Computed values

BN (F-43m), at 1.5 GPa
functional: r²SCAN
calculated band-gap energy: 5.01 eV
observed: BN (zincblende, F-43m) at ambient pressure: band gap = 6.4 eV (300 K, indirect)

BaPd2PAs (P4/mmm), +3% biaxial strain in the (001) plane, other dimensions held
functional: PBE
calculated band-gap energy: 0.00 eV

orthorhombic ordered Sr0.5Ca0.5TiO3 (Cmcm), -1% (001) biaxial strain
functional: PBEsol
calculated band-gap energy: 2.04 eV

trigonal HfPt2Se6 (P-3m1)
functional: PBE+D3(BJ)
calculated band-gap energy: 0.00 eV